First-principles data

Task: estimate the r2SCAN+rVV10 result for adsorbed N$_2$H$_4$ on bare Al(111) (molecular adsorption, coverage 0.91 nm⁻²).
Answer: adsorbate-induced work function change -0.42 eV

Q: What does r2SCAN+rVV10 give for ZrCp(NMe2)3 adsorbed on bare CoSi2(111), ending in a Si-Co-Si trilayer (coverage 0.91 per nm², intact) (remark: partly dissociated, with a bond stretched by over 18%)?
A: The adsorbate-induced work function change is -1.09 eV.

Task: estimate the rev-vdW-DF2 result for N(CH3)2 adsorbed on Al/Rh-terminated RhAl(110) precovered with 15.8 Al per nm² (1.01 nm² cell) (remark: the surface itself rearranges).
Answer: change in work function due to adsorption -0.65 eV and upper end of the adsorbate's harmonic vibrational spectrum 2997 cm⁻¹

Task: estimate the rev-vdW-DF2 result for Al(N(CH3)2)3 adsorbed on Al-terminated θ-CuAl2(001) precovered with 8.2 Cl per nm² (periodic surface cell of 1.83 square nanometres) (remark: the surface itself rearranges).
Answer: change in work function due to adsorption -0.54 eV and upper end of the adsorbate's harmonic vibrational spectrum 3023 cm⁻¹